orthorhombic NbNi$_{17}$ in Amm2, no. 38, near configuration; DFT-PBEsol; minimum distance between the two niobium atoms 2.736 Å
triclinic Nb$_{2}$Sb$_{12}$Te$_{21}$ in P1, no. 1, near configuration; r2SCAN+rVV10; minimum distance between the two niobium atoms 3.264 Å
NbAl8 in C2/m, close pair; DFT-r2SCAN; minimum distance between the two niobium atoms 3.310 Å